Simulation summary

According to a mean-field microkinetic model on RPBE//rev-vdW-DF2 (worse than guessing on published processes), thermal ALD of Ni2Al3 on Al-terminated Ni2Al3(10-11) from Ni(CH2CHCH2)2, then Al(CH3)3, then H2 (doses: 10 Pa for 2 s then 100 Pa for 10 s then 100 Pa for 10 s, with 5 s purges) (remark: this model missed its lab check; growth from the precursor alone may be false; the precursor already loosens a ligand as it lands; the model has no sink for the precursor's carbon, so any that stays limits growth; growth, off the film's composition, with solid C favoured; the co-reactant alone keeps depositing its own metal) has a net Al GPC at 400 °C of 27 atoms/nm² and a net Ni GPC at 400 °C of 0.48 atoms/nm².
At the level of a mean-field microkinetic model on RPBE//rev-vdW-DF2 (worse than guessing on published processes), thermal ALD of CuAl on Al/Cu-terminated η2-CuAl(001) (axes b < c < a) from Cu(P(CH3)3)Cp, then Al(C2H5)3 (doses: 10 Pa for 2 s then 100 Pa for 10 s, with 5 s purges) (remark: this model missed its lab check; the precursor already loosens a ligand as it lands; the model has no sink for the precursor's carbon, so any that stays limits growth; no growth of CuAl, with solid C favoured; that may be false, as this functional puts deposition too far uphill; not yet steady) shows a net Al GPC at 200 °C of 0.00 atoms/nm² and a net Cu GPC at 200 °C of 0.072 atoms/nm².